Calculated properties

InGaZnO$_{4}$ (amorphous, quench rate = 270 K/ps), O atom (of a hydroxyl; neighbours Ga at 1.89 Å (which has 4 O), Zn at 2.00 Å (4 O), In at 2.48 Å (6 O); H at 1.017 Å; 1.02 Å from the defect) at interstitial H (charge +1; as a hydroxyl; nearest metals Zn at 2.4 Å, In at 2.6 Å, Ga at 2.6 Å, In at 2.8 Å and In at 2.9 Å), 1 eV smearing, energy calibration from the experimental ZnO peak position / r2SCAN with half a core hole (remark: not checked against measurements; a learned potential made the glass) / σ$_{peak}$ (O K-edge absorption, 1st of 2 peaks): 0.99 Mb / peak absorption cross section at the oxygen K edge (2nd peak out of 2): 1.37 Mb